First-principles data

rev-vdW-DF2 run on adsorbate-free Al(111) surface, ordered monolayer of the phosphonic acid C10H6F17O3P (R-PO(OH)2 → RPO3* + H2, R = 1H,1H,2H,2H-perfluorodecyl), grafting density 2.42 molecules/nm², 1 per simulation cell (remark: not checked against measurements; a thicker slab binds a little more weakly) finished: reaction energy per molecule (from the uncoated surface and the gas, negative if favourable) = -3.88 eV, reaction energy per area (from the uncoated surface and the gas, negative if favourable) = -9.4 eV/nm²
optB88-vdW on rev-vdW-DF2 geometries run on Si(110), with one H on each top Si atom, ordered monolayer of the alkyne C6H10 (Si-H* + R-C≡CH → Si-CH=CHR*, R = butyl), 3.19 molecules per nm², 2 per cell (remark: not checked against measurements) finished: reaction energy per molecule (from the uncoated surface and the gas, negative if favourable) = -2.42 eV